DFT results

| crystal | symmetry | system | theory | work function [eV] |
|---|---|---|---|---|
| Au₄Pt₅ | No. 139 | (100) surface plane, 8.5 Å thin film | hybrid DFT (HSE06) | 5.2 |